DFT results

Compound; Space group; Case; Functional; Remark; Result
non-crystalline In–Ga–Zn oxide with [In]:[Ga]:[Zn] = 2:1:2; -; O atom (bonded to 1 Ga and 3 Zn at 1.91 to 2.16 Å), sample 2, generated by quenching, no defect introduced; r2SCAN with semicore states; "such values missed their lab check; a learned potential made the glass"; ¹⁷O quadrupole coupling constant (C_Q) -1.98 MHz
RuI(CO)2⁺ + I + 2e⁻ channel in electron ionization of gaseous RuI2(CO)2; -; -; ωB97M-V//ωB97X-D3(BJ); not checked against measurements; thermodynamic energy threshold E_thr at 0 K 10.25 eV
a-Si3N4 with an areal density of 4.3 per nm² for NH2 and 4.3 per nm² for NH; -; "reaction WF6 → WF5* + F* at a full inhibitor layer of acetylacetone (enol) (bound by Hacac + NH2* → C5H7O2* + NH3; 3.4 per nm²), 1.16 nm² supercell, gas pressure 10 Pa"; transition-state theory on optB88-vdW//r2SCAN+rVV10; "not checked against measurements; from a constrained structure, not a true saddle; its edge-sharing tetrahedra may be unusually reactive; one patch of a glass that a learned potential made; the product can fall back, so it assumes a further step that takes 1 s; the slab has a lower form; with estimated vibrations"; "log₁₀ of the net reaction rate per surface site (s⁻¹) at 250 °C, side reactions ignored -15.3; log₁₀ of the net reaction rate per surface site (s⁻¹) at 400 °C, side reactions ignored -14.6; log₁₀ of the net reaction rate per surface site (s⁻¹) at 550 °C, side reactions ignored -14.2"
CH3CCH2N(CH3)CH3 on the Al/Ni-terminated (110) surface of NiAl; -; -; optB88-vdW//rev-vdW-DF2; the same calculation in rev-vdW-DF2 missed its lab check; formation energy E_f with respect to gaseous CH4, NH3 and H2 4.35 eV
AlF3 adsorbed on Mo(110); -; -; RPBE//rev-vdW-DF2; the same calculation in rev-vdW-DF2 missed its lab check on binding energies; "adsorption Gibbs free energy ΔG_ads(T, p) at T = 200 °C and p = 10 Pa, harmonic approximation -0.06 eV; adsorption Gibbs free energy ΔG_ads(T, p) at T = 300 °C and p = 10 Pa, harmonic approximation 0.18 eV; adsorption Gibbs free energy ΔG_ads(T, p) at T = 400 °C and p = 10 Pa, harmonic approximation 0.42 eV"
otherwise clean Si0.5Ge0.5(001)-2×1, strained to the lattice of Si (−2.0%); -; "reaction GeH2* → GeH* + H* (decomposition of an adsorbed fragment; the group's H moves to a surface Si atom that is two bonds from its site) bridging the two atoms of one dimer (Si and Si), 2.36 nm² cell"; r2SCAN+rVV10; "not checked against measurements; one random arrangement of the alloy"; "reaction energy (negative = exothermic) -0.17 eV; ΔE to the best-site product found -0.35 eV"
a 5-layer stack of MoS2 in AbA BcB AbA BcB CaC stacking; -; sites lettered from the bottom, anions in capitals; rev-vdW-DF2 with spin-orbit coupling; not checked against measurements; "conduction band minimum at 0.56 of the way along Γ–K relative to the top vacuum level -4.686 eV; projected weight of the lowest-energy conduction band state on layer 1 from the bottom 11 %; projected weight of the lowest-energy conduction band state on layer 2 from the bottom 24 %; projected weight of the lowest-energy conduction band state on layer 3 from the bottom 40 %; projected weight of the lowest-energy conduction band state on layer 4 from the bottom 20 %; projected weight of the lowest-energy conduction band state on layer 5 from the bottom 4 %"
Ti(NH)Br2* → Ti(NH)Br* + Br* on N/Ti-terminated TiN(100); -; -; r2SCAN+rVV10//rev-vdW-DF2; the same calculation in rev-vdW-DF2 missed its lab check; energy barrier for the surface reaction from the adsorbed initial state 0.92 eV
anatase TiO2 co-doped with 1 Gd on Ti and 1 F on O sites per 8 formula units; -; lowest-energy arrangement identified, unstressed, Cm, a ≤ b in the ideal anatase setting; LDA; "the same calculation in r2SCAN+rVV10 missed its lab check; the cell is polar, so this may be a frozen ferroelectric's response"; "polar soft-mode frequency ωSM along a 270 cm⁻¹; ω_soft (E ∥ b) 45 cm⁻¹; soft-mode frequency along the c axis 354 cm⁻¹; proportion of the ionic dielectric response along a arising from the soft phonon 0.44; fraction of the b-axis ionic permittivity due to the soft mode 0.23; fraction of the c-axis ionic permittivity due to the soft mode 0.24"
single boron atom substituted into the platinum lattice 4.6 Å beneath the (111) face; -; B displaced from the lattice site after relaxation; rev-vdW-DF2; -; "B z-coordinate relative to the top atoms of the clean slab (positive towards vacuum) -3.54 angstrom; shift of B from its lattice site 1.76 angstrom; r(B–nearest Pt) 2.04 angstrom; Bader charge on B 0.71 e; largest atomic displacement in the host lattice 0.18 angstrom"
hydroxylated monoclinic HfO2 (-111) facet with 2.3 terminal OH and 2.3 μ-OH groups per nm²; -; "I atom (in HHfI2O; bonded to Hf, and to Hf of the surface; accepting an H bond from O) of the adsorbed product of the step O-HfI3* + H2O → O-HfI2(OH)* + HI (earlier: HfI4 binds at O-H and loses I as HI), adsorbate coverage of 0.76 per nm²"; r2SCAN on r2SCAN+rVV10 geometries; the product may have lower forms; "ground-state Bader charge of I -0.61 e; atoms-in-molecules (AIM) charge on I with the core vacancy present and its charge counted 0.07 e; increase in the adsorbate's Bader electron population with the core hole (an overestimate of the charge transfer) 0.23"
cubic tungsten; Im-3m; [111] tensile test at a constant confining pressure of 4 GPa, other stresses relaxed, stress and strain measured from the hydrostatically compressed state; RPBE; -; "true stress at 15% tensile strain 32.4 GPa; true stress at 17.5% tensile strain 35.5 GPa; true stress at 20% tensile strain 38.0 GPa; true stress at 22.5% tensile strain 39.7 GPa; true stress at 25% tensile strain 40.4 GPa; true stress at 27.5% tensile strain 39.2 GPa"
monoclinic IGZO; P2/m; platinum dopant on a gallium site, Ga and Zn ordered in rows, charge +2, spin 1/2, about C1 symmetry, nucleus: O with 1 Pt at 1.91 Å, 1 Ga at 1.93 Å and 1 Zn at 2.13 Å, 1.91 Å from the atom with the most spin; HSE06; -; "isotropic hyperfine interaction with the oxygen-17 nucleus -37.2 MHz; ¹⁷O dipolar hyperfine coupling T (A∥ = a_iso + 2T) -24.3 MHz; quadrupolar coupling constant χ of oxygen-17 9.93 MHz; asymmetry parameter η 0.65; local spin population from Voronoi analysis 0.134 electrons; atomic s spin population ρs (PAW sphere) 0.005 electrons"
two-atom system of uncharged Ca and Cd in free space; -; lowest state found, referenced to the free atoms; scalar-relativistic ωB97M-V; not checked against measurements; "interaction energy at a separation of 0.6 Å 982.1 eV; interaction energy at a separation of 0.7 Å 568.5 eV; interaction energy at a separation of 0.8 Å 340.3 eV; interaction energy at a separation of 0.9 Å 214.0 eV; interaction energy at a separation of 1 Å 140.3 eV; interaction energy at a separation of 1.1 Å 94.54 eV"
In2O3 with an amorphous structure; -; "In atom (with a share of the trapped electrons; neighbours O at 2.07, 2.18, 2.21 and 2.30 Å; nearest metal In at 2.97 Å; 4.66 Å from the defect) at interstitial H (charge -1; as a hydroxyl; nearest metals In at 2.4 Å, In at 2.5 Å, In at 2.6 Å, In at 2.8 Å and In at 3.1 Å)"; r²SCAN; "a learned potential made the glass; the structure isn't a minimum in HSE06; metals trap two of the electrons, and in HSE06 such forms are almost never as stable as charge +1; includes a lasting rearrangement of the glass"; change in s-orbital occupation in the atomic sphere relative to the same atom in the defect-free structure 0.07
beta-Ga2O3; C2/m; Hf on Ga's site next to N on O's site, charge 0, at a 4-fold site of O and a 6-fold site of Ga, C1 symmetry; PBEsol at r2SCAN's lattice; -; smallest bond length r(N–Ga) at the defect centre 1.850 angstrom
reaction Nb(SH)4⁺(g) → Nb(SH)3⁺(g) + SH(g); -; -; ωB97M-V//ωB97X-D3(BJ); not checked against measurements; E_diss at 0 K 3.41 eV
amorphous In-Ga-Zn oxide (In:Ga:Zn = 1:2:1); -; "In atom (bonded to 6 O; 3.65 Å from the defect) at an O vacancy holding one H (charge -1; as H on metal; the missing O was bonded to 1 In and 2 Ga; nearest metals In at 1.6 Å, Ga at 1.7 Å, Ga at 2.0 Å, Zn at 3.4 Å and In at 3.8 Å)"; HSE06 on r2SCAN geometries; "such values missed their lab check, which had only other elements; a learned potential made the glass; metals trap two of the electrons, and in HSE06 such forms are almost never as stable as charge +1"; ¹¹⁵In nuclear quadrupole coupling constant (C_Q) 210 MHz
wurtzite ZnO; P63mc; N on O's site next to a vacancy of Zn, charge 0, spin 1/2, about C1 symmetry, nucleus: Zn with 4 O at 1.94 to 2.06 Å, 2.89 Å from the atom with the most spin; PBEsol on HSE06 geometries; this charge is never the stable one; "⁶⁷Zn quadrupolar coupling constant CQ 20.3 MHz; local spin population from Voronoi analysis 0.007 electrons"
cubic boron nitride; F-43m; zinc dopant on a boron site, 1×10²⁰ cm⁻³ of defects in the -1 charge state, neglecting phonon-carrier scattering; PBEsol (partly with r2SCAN force constants) + T-matrix and Boltzmann transport; the same calculation in r2SCAN missed its lab check on dopants that give free carriers; "mean phonon-defect scattering rate at 3 THz (mass perturbation only) 0.55 ns⁻¹; mean phonon-defect scattering rate at 4 THz (mass perturbation only) 2.2 ns⁻¹; mean phonon-defect scattering rate at 6 THz (mass perturbation only) 24 ns⁻¹; mean phonon-defect scattering rate at 8 THz (mass perturbation only) 300 ns⁻¹; mean phonon-defect scattering rate at 12 THz (mass perturbation only) 110 ns⁻¹; mean phonon-defect scattering rate at 16 THz (mass perturbation only) 68 ns⁻¹"
4H-silicon carbide; -; complex formed by a fluorine dopant on a carbon site and an oxygen interstitial, 4H polytype, charge 0, spin 1/2, on the quasi-cubic site of C, about Cs symmetry, nucleus: Si with 4 C at 1.88 to 1.89 Å, 2.91 Å from the atom with the most spin, mean of 2 alike; HSE06; probably depends on the cell's size; "local spin population from Voronoi analysis 0.003 electrons; atomic s spin population ρs (PAW sphere) 0.002 electrons"
borophosphosilicate glass with three B and two P to 14 Si (modelled as Si28B6P4O75); -; one CH4 molecule, at one cell's bottleneck, in a ring of 5 Si, 1 B, 1 P and 7 O atoms, centred 1.93 Å from the nearest atom of the undisturbed glass, closest contact H to O 2.10 Å; r2SCAN+rVV10; "not checked against measurements; the glass is a bond-switching model"; "bottleneck energy of the easiest permeation path through the glass, relative to the permeant in vacuum 1.26 eV; activation energy for diffusion, from the most stable site to the top of the easiest path through the glass 1.49 eV; zero-point energy correction to the permeation barrier 0.14 eV"
wurtzite-structure Al0.67Sc0.33N with 18.8% cation-site occupancy by hafnium and 6.25% charge-compensating metal-site vacancies; -; fully relaxed Al20Sc16Hf9N48 supercell, one special quasi-random structure; r²SCAN; -; vL along c at constant D 6.58 km s⁻¹
reaction Ru(cyclo[CCHCHCHCH])(Cp)* → Ru(Cp)* + cyclo[CCHCHCHCH]* on Ru/Si-terminated CsCl-type RuSi(110); -; -; RPBE//rev-vdW-DF2; this method puts whole depositions too far uphill; surface reaction energy ΔE, each adsorbate in its own cell 0.26 eV